Computed values

SrMgS$_{2}$O$_{8}$ in R-3; DFT (PBEsol); wavenumber of the lowest-lying optical phonon at the Brillouin zone centre (negative if imaginary): 93.37 cm-1; orientationally averaged electronic relative permittivity ε$_{r}$,∞: 2.796; directionally averaged long-wavelength refractive index: 1.672; optical anisotropy Δn (n$_{e}$ − n$_{o}$): -0.028
CGe8Si3 in P3m1; r2SCAN meta-GGA (remark: without LO-TO splitting); top zone-centre optical mode: 630 cm-1
CsCl-type CoSi; DFT (PBEsol); E$_{f}$: -0.53 eV/atom; vs observed: CoSi (FeSi type, P213): formation enthalpy -24 kcal/mol, or -0.52 eV/atom
BeZnS$_{2}$ in P3m1, -1% strain applied along the [1-100] axis; rSCAN; calculated minimum direct band gap: 3.695 eV